Q: What does the study of a defect (r2SCAN, against HSE06's band edges) give for an yttrium atom occupying a tantalum lattice site (Y_Ta) in Li8TaNb7O24 (R3)?
A: The defect formation energy at mid-gap under the most favorable growth conditions is 1.98 eV.

Task: estimate the GGA-PBEsol result for Ni2Ir (Cmcm).
Answer: D_calc 14.72 g cm⁻³, decomposition energy ΔEd (compound minus competing phases) 37 meV/atom and density of states at the Fermi level 1.39 per eV per atom

Task: estimate the r²SCAN result for Bi3Nb12ReO36 (P1) (remark: the magnetic order is undecided).
Answer: net spin moment 0.04 Bohr magnetons per atom

Task: estimate the r²SCAN result for the (010) facet of Sc2Pt3Si5 (Cmc21).
Answer: Ead (intact CH4, r2SCAN) -0.06 eV